GGA-PBEsol run on Ba2LaAs2Cl (P-3m1), (0001) surface (remark: may be polar) finished: E_surf = 0.54 J/m²
r2SCAN meta-GGA run on tetragonal Ge2 Nd1 Zn2 (103) surface (I4/mmm, #139) finished: E_surf = 0.59 J/m²
r2SCAN meta-GGA run on Be3AlAsTe3 (Pmn21), (230) surface finished: E_surf = 0.39 J/m²
r2SCAN meta-GGA run on tetragonal B2 C2 Y1 (114) surface (I4/mcm, #140) finished: E_surf = 1.83 J/m²
r2SCAN meta-GGA run on monoclinic Fe1 Mn1 Si2 (111) surface (P2_1, #4) finished: E_surf = 2.03 J/m²
r2SCAN+rVV10 run on monoclinic B4 F4 H16 P4 (011) surface (P2_1/m, #11) finished: E_surf = 0.14 J/m²
r2SCAN meta-GGA run on Pb2SnGeTe4 (P1), (21-1) surface finished: E_surf = 0.22 J/m²
r2SCAN+rVV10 run on monoclinic B1 F7 S1 (10-1) surface (P2_1/m, #11) finished: E_surf = 0.11 J/m²
r2SCAN+rVV10 run on chalcopyrite CdGeAs2 (110) surface finished: E_surf = 0.70 J/m²
r2SCAN meta-GGA run on rhombohedral Cl6 Ge1 Hf1 (2-1-19) surface (R3, #146) finished: E_surf = 0.05 J/m²
r2SCAN meta-GGA run on rhombohedral Pb1 Sc3 Te6 (11-26) surface (R-3, #148) finished: E_surf = 0.31 J/m²
r2SCAN meta-GGA run on orthorhombic C5 Y4 (201) surface (Pbam, #55) finished: E_surf = 1.04 J/m²
r2SCAN meta-GGA run on ScTaB4 (Pbam), (110) surface finished: E_surf = 2.74 J/m²
r2SCAN meta-GGA run on Ba2CdTaO6 (Fm-3m), (100) surface finished: E_surf = 1.09 J/m²
GGA-PBEsol run on cubic Al1 Ir4 Mg3 (100) surface (Im-3m, #229) finished: E_surf = 2.27 J/m²
r2SCAN meta-GGA run on hexagonal C1 In1 N1 Y3 (0001) surface (P6_3mc, #186) finished: E_surf = 1.13 J/m²
r2SCAN meta-GGA run on orthorhombic Be7 N6 Si1 (110) surface (C222, #21) finished: E_surf = 2.03 J/m²
GGA-PBEsol run on tetragonal Ag1 P6 Pd2 Sb2 Si3 (211) surface (I-42m, #121) finished: E_surf = 0.92 J/m²
r2SCAN meta-GGA run on tetragonal Nb3 P1 (101) surface (I-4, #82) finished: E_surf = 2.35 J/m²
r2SCAN+rVV10 run on rhombohedral In1 Te1 (0001) surface (R3m, #160) finished: E_surf = 0.12 J/m²
r2SCAN meta-GGA run on half-Heusler ZrPtSn (111) surface finished: E_surf = 1.71 J/m²
r2SCAN meta-GGA run on Zn2GaPN4 (I-4), (110) surface finished: E_surf = 2.78 J/m²
r2SCAN meta-GGA run on Be2Ga2O5 (Ima2), (101) surface (remark: may be polar) finished: E_surf = 1.26 J/m²
r2SCAN+rVV10 run on orthorhombic Al3 Ge10 P3 (100) surface (Pmm2, #25) finished: E_surf = 1.43 J/m²
r2SCAN meta-GGA run on hexagonal As1 Li6 Pd5 (10-11) surface (P-62m, #189) finished: E_surf = 0.82 J/m²
r2SCAN meta-GGA run on trigonal As2 Ba1 Cu2 Sr1 (10-12) surface (P-3m1, #164) finished: E_surf = 0.73 J/m²
r2SCAN+U run on triclinic Cu3 O19 Ta7 (01-1) surface (P-1, #2) (remark: may be polar) finished: E_surf = 1.33 J/m²
r2SCAN meta-GGA run on Heusler AgAuZn2 (100) surface finished: E_surf = 1.00 J/m²
r2SCAN meta-GGA run on Cd6InSb4I3 (R3), (14-50) surface finished: E_surf = 0.28 J/m²
r2SCAN meta-GGA run on orthorhombic Cu2 Gd1 Mn1 Ni2 (121) surface (Imm2, #44) finished: E_surf = 1.60 J/m²
r2SCAN meta-GGA run on ThPtSb3 (Pbcm), (102) surface finished: E_surf = 0.72 J/m²
r2SCAN+rVV10 run on triclinic Cl2 F3 Li1 Mo1 O1 (1-20) surface (P-1, #2) finished: E_surf = 0.20 J/m²